Calculated properties

Task: estimate the RPBE ΔSCF on r2SCAN+rVV10 geometries result for a surface Ru atom (bonded to 9 Ru, and to O and C of the adsorbate; 1.2 Å below the adsorbate-free surface's top heavy atom; one of 3 alike) beside intact adsorbed W(CO)6 on (2×2)-O/Ru(0001) (0.25 ML, hcp hollow) (adsorbed at an areal density of 0.99/nm²) (remark: its lab check passed, but had no case like this; at best metastable, as a reacted form is lower).
Answer: Ru 3d5/2 BE (vs. E_F, one-point calibration to experiment) 279.87 eV and Ru 3d5/2 core-level shift with respect to the substrate line -0.12 eV